Calculated properties

a free-standing (011) film of 8 cation layers cut from monoclinic (P21/c) HfO2, with 3 H2O taken up on each face per 37 Å² cell
functional: r2SCAN on r2SCAN+rVV10 geometries
remark: the same calculation in r2SCAN+rVV10 missed its lab check
surface energy (mean of both faces, relative to the crystal and free H2O at 0 K): -0.23 J/m²
energy change from the bare film (per H2O taken up, negative if favorable): -1.540 eV

free-standing ZrO₂ slab (parent phase: monoclinic P21/c, orientation: (1̄01), cation layers: 6), unpassivated
functional: r2SCAN on r2SCAN+rVV10 geometries
remark: not checked against measurements
surface energy (mean of both faces): 1.42 J/m²
energy relative to the bulk monoclinic (P21/c) phase: 521.0 meV per cation
magnitude of the difference between its faces' vacuum levels: 0.00 eV

free-standing Hf₀.₅Zr₀.₅O₂ slab (parent phase: monoclinic P21/c, orientation: (110), cation layers: 10), interleaved Hf and Zr atomic planes, adsorbate-free
functional: LDA on r2SCAN+rVV10 geometries
remark: not checked against measurements
surface energy (mean of both faces): 1.64 J/m²
energy relative to the bulk monoclinic (P21/c) phase: 391.3 meV per cation
energy of the crystal that it was cut from relative to the bulk monoclinic (P21/c) phase: 0.3 meV per cation
magnitude of the difference between its faces' vacuum levels: 0.05 eV